Computed values

NiAs-type CuSn; r²SCAN, for the best-conducting or the mean polarisation; lowest plasmon excitation energy (polarization-averaged or polarized along the best-conducting direction): 14.45 eV